Q: What does r2SCAN meta-GGA give for AlV3O9 [C2/c]?
A: The density is 2.84 g/cm³, the energy above competing phases is 7 meV/atom and the cohesive energy is 5.97 eV/atom.